Calculated properties

HSE06 on r2SCAN geometries gives an O atom (bonded to 2 Ga and 1 Zn; to 2 Ga and 2 Zn without the defect; 3.69 Å from the defect) at interstitial H (charge +1; as a hydroxyl; nearest metals Ga at 2.5 Å, Zn at 2.5 Å, Ga at 2.7 Å, Ga at 3.4 Å and In at 3.4 Å) in amorphous InGaZnO4 (cooled at 270 K/ps) (remark: such values missed their lab check; a learned potential made the glass) a ¹⁷O QCC (C_Q) of -4.63 MHz.